DFT results

YAg2Pb2 (I4/mmm) / r2SCAN / single-crystal elastic constant C33 86.75 GPa / single-crystal elastic constant C44 9.43 GPa / Poisson's ratio (Hill) 0.411 / longitudinal sound speed in the polycrystalline material 2.881 km s⁻¹ / isotropic aggregate VS 1.119 km s⁻¹ / θD from the mean sound velocity 128.7 K
Y₅P (R-3m) / PBEsol / single-crystal elastic constant C33 77.77 GPa / single-crystal elastic constant C44 21.28 GPa / Poisson's ratio (Hill) 0.273 / longitudinal sound speed in the polycrystalline material 4.153 km s⁻¹ / isotropic aggregate VS 2.322 km s⁻¹ / θD from the mean sound velocity 249.7 K
Mg₂Cd₃S₅ (I-4m2), in the Mg₂Cd₃Se₅ lattice / PBEsol / single-crystal elastic constant C33 46.79 GPa / single-crystal elastic constant C44 26.13 GPa / Poisson's ratio (Hill) 0.237 / longitudinal sound speed in the polycrystalline material 4.153 km s⁻¹ / isotropic aggregate VS 2.439 km s⁻¹ / θD from the mean sound velocity 267.3 K
CaMgZnSi₂ (I-4m2), in the CaAgZnSi₂ lattice / r2SCAN / single-crystal elastic constant C33 166.4 GPa / single-crystal elastic constant C44 50.10 GPa / Poisson's ratio (Hill) 0.265 / longitudinal sound speed in the polycrystalline material 6.549 km s⁻¹ / isotropic aggregate VS 3.705 km s⁻¹ / θD from the mean sound velocity 464.7 K
PrSeCl (P4/nmm) / r2SCAN / single-crystal elastic constant C33 133.3 GPa / single-crystal elastic constant C44 16.04 GPa / largest local spin magnetic moment μ_spin 1.885 μB / Poisson's ratio (Hill) 0.338 / longitudinal sound speed in the polycrystalline material 4.119 km s⁻¹ / isotropic aggregate VS 2.037 km s⁻¹
KB₂AsO₆ (R-3) / PBEsol / single-crystal elastic constant C33 67.81 GPa / single-crystal elastic constant C44 21.69 GPa / Poisson's ratio (Hill) 0.242 / longitudinal sound speed in the polycrystalline material 6.272 km s⁻¹ / isotropic aggregate VS 3.657 km s⁻¹ / θD from the mean sound velocity 534.1 K
RuRhNi₂Cu₈ (I4/mmm) / r2SCAN / single-crystal elastic constant C33 206.8 GPa / single-crystal elastic constant C44 107.9 GPa / largest local spin magnetic moment μ_spin 1.587 μB / Poisson's ratio (Hill) 0.353 / longitudinal sound speed in the polycrystalline material 5.220 km s⁻¹ / isotropic aggregate VS 2.490 km s⁻¹
NiS₂ (P6₃mc) / rVV10 / single-crystal elastic constant C33 49.65 GPa / single-crystal elastic constant C44 7.90 GPa / Poisson's ratio (Hill) 0.322
TaWAl₁₀ (P312) / r2SCAN / single-crystal elastic constant C33 283.6 GPa / single-crystal elastic constant C44 105.1 GPa / Poisson's ratio (Hill) 0.197 / longitudinal sound speed in the polycrystalline material 6.831 km s⁻¹ / isotropic aggregate VS 4.196 km s⁻¹ / θD from the mean sound velocity 552.9 K
Mg2RhAl (P63/mmc) / PBEsol / single-crystal elastic constant C33 105.7 GPa / single-crystal elastic constant C44 42.43 GPa / Poisson's ratio (Hill) 0.306 / longitudinal sound speed in the polycrystalline material 5.744 km s⁻¹ / isotropic aggregate VS 3.037 km s⁻¹ / θD from the mean sound velocity 390.4 K
TaW₆Ti (P4/mmm) / HSE06 / single-crystal elastic constant C33 428.3 GPa / single-crystal elastic constant C44 74.23 GPa / Poisson's ratio (Hill) 0.357 / longitudinal sound speed in the polycrystalline material 4.832 km s⁻¹ / isotropic aggregate VS 2.279 km s⁻¹ / θD from the mean sound velocity 303.4 K
Hf2Sn (P63/mmc) / r2SCAN / single-crystal elastic constant C33 252.8 GPa / single-crystal elastic constant C44 49.85 GPa / Poisson's ratio (Hill) 0.286 / longitudinal sound speed in the polycrystalline material 4.034 km s⁻¹ / isotropic aggregate VS 2.209 km s⁻¹ / θD from the mean sound velocity 264.5 K
Ni₉ZnAs₂ (P4/mmm) / PBEsol / single-crystal elastic constant C33 283.9 GPa / single-crystal elastic constant C44 106.2 GPa / Poisson's ratio (Hill) 0.322 / longitudinal sound speed in the polycrystalline material 5.862 km s⁻¹ / isotropic aggregate VS 3.003 km s⁻¹ / θD from the mean sound velocity 450.4 K
CaB₂GeO₆ (R-3) / r2SCAN / single-crystal elastic constant C33 164.2 GPa / single-crystal elastic constant C44 54.49 GPa / Poisson's ratio (Hill) 0.276 / longitudinal sound speed in the polycrystalline material 8.003 km s⁻¹ / isotropic aggregate VS 4.449 km s⁻¹ / θD from the mean sound velocity 683.5 K
delta-Ni₂Al₃ / r2SCAN / single-crystal elastic constant C33 312.3 GPa / single-crystal elastic constant C44 100.2 GPa / Poisson's ratio (Hill) 0.223 / longitudinal sound speed in the polycrystalline material 7.551 km s⁻¹ / isotropic aggregate VS 4.511 km s⁻¹ / θD from the mean sound velocity 624.0 K
CoIrNi₄Zn₂C₂ (I4/mmm) / r2SCAN / single-crystal elastic constant C33 501.6 GPa / single-crystal elastic constant C44 73.09 GPa / Poisson's ratio (Hill) 0.329 / longitudinal sound speed in the polycrystalline material 5.950 km s⁻¹ / isotropic aggregate VS 3.002 km s⁻¹ / θD from the mean sound velocity 452.8 K
Lu₃O (P6₃/mcm), in the Sc₃O lattice / PBEsol / single-crystal elastic constant C33 215.2 GPa / single-crystal elastic constant C44 67.73 GPa / Poisson's ratio (Hill) 0.275 / longitudinal sound speed in the polycrystalline material 4.140 km s⁻¹ / isotropic aggregate VS 2.306 km s⁻¹ / θD from the mean sound velocity 293.4 K
Ba₆NiAu (P-31c), in the Ba₆NiCu lattice / PBEsol / single-crystal elastic constant C33 29.62 GPa / single-crystal elastic constant C44 8.28 GPa / Poisson's ratio (Hill) 0.263 / longitudinal sound speed in the polycrystalline material 2.316 km s⁻¹ / isotropic aggregate VS 1.313 km s⁻¹ / θD from the mean sound velocity 121.4 K
Ti2Mo5 (I4/mmm) / r2SCAN / single-crystal elastic constant C33 332.6 GPa / single-crystal elastic constant C44 67.57 GPa / Poisson's ratio (Hill) 0.324 / longitudinal sound speed in the polycrystalline material 6.103 km s⁻¹ / isotropic aggregate VS 3.116 km s⁻¹ / θD from the mean sound velocity 415.7 K
Pt₅AgSe (P4/mmm) / PBEsol / single-crystal elastic constant C33 220.0 GPa / single-crystal elastic constant C44 52.72 GPa / Poisson's ratio (Hill) 0.379 / longitudinal sound speed in the polycrystalline material 3.951 km s⁻¹ / isotropic aggregate VS 1.747 km s⁻¹ / θD from the mean sound velocity 232.1 K
LaRhPtSi2 (P4/nmm) / r2SCAN / single-crystal elastic constant C33 218.3 GPa / single-crystal elastic constant C44 86.55 GPa / Poisson's ratio (Hill) 0.288 / longitudinal sound speed in the polycrystalline material 5.264 km s⁻¹ / isotropic aggregate VS 2.870 km s⁻¹ / θD from the mean sound velocity 364.4 K
Cs₂YScS₄ (P-3m1) / PBEsol / single-crystal elastic constant C33 99.40 GPa / single-crystal elastic constant C44 27.83 GPa / Poisson's ratio (Hill) 0.253 / longitudinal sound speed in the polycrystalline material 4.550 km s⁻¹ / isotropic aggregate VS 2.618 km s⁻¹ / θD from the mean sound velocity 290.7 K
Ti₃Co₂Al₃ (P-62m) / PBEsol / single-crystal elastic constant C33 221.1 GPa / single-crystal elastic constant C44 85.29 GPa / Poisson's ratio (Hill) 0.272 / longitudinal sound speed in the polycrystalline material 7.141 km s⁻¹ / isotropic aggregate VS 3.999 km s⁻¹ / θD from the mean sound velocity 546.2 K
Hf₆CdBi₂ (P-62m) / PBEsol / single-crystal elastic constant C33 137.9 GPa / single-crystal elastic constant C44 60.91 GPa / Poisson's ratio (Hill) 0.321 / longitudinal sound speed in the polycrystalline material 3.652 km s⁻¹ / isotropic aggregate VS 1.877 km s⁻¹ / θD from the mean sound velocity 222.9 K